Simulation summary

orthorhombic KPdF4 (No. 63) / r²SCAN / average Bader volume of K: 19.3 Å3 / average Bader volume of Pd: 12.2 Å3 / average Bader volume of F: 15.1 Å3
Co3PdSe8 (C2/m) / r²SCAN+rVV10 / average Bader volume of Co: 10.3 Å3 / average Bader volume of Pd: 15.4 Å3 / average Bader volume of Se: 21.6 Å3
monoclinic CeMoO4Br (No. 7) / r²SCAN+U / average Bader volume of Ce: 18.0 Å3 / average Bader volume of Mo: 9.8 Å3 / average Bader volume of O: 14.1 Å3 / average Bader volume of Br: 31.0 Å3
tetragonal YbRuIrGe2 (No. 119) / r²SCAN / average Bader volume of Yb: 15.8 Å3 / average Bader volume of Ru: 18.5 Å3 / average Bader volume of Ir: 21.5 Å3 / average Bader volume of Ge: 16.2 Å3
monoclinic Fe5CoIr6 (No. 12) / r²SCAN / average Bader volume of Fe: 9.4 Å3 / average Bader volume of Co: 9.7 Å3 / average Bader volume of Ir: 17.1 Å3
triclinic Li2CrSnF6 (No. 1) / r²SCAN+U / average Bader volume of Li: 3.1 Å3 / average Bader volume of Cr: 13.2 Å3 / average Bader volume of Sn: 21.9 Å3 / average Bader volume of F: 14.9 Å3
Cr5Se6 (P-31c) / r²SCAN / average Bader volume of Cr: 11.5 Å3 / average Bader volume of Se: 26.8 Å3
tetragonal Co3PtAl4 (No. 123) / r²SCAN / average Bader volume of Pt: 22.4 Å3 / average Bader volume of Co: 18.1 Å3 / average Bader volume of Al: 5.2 Å3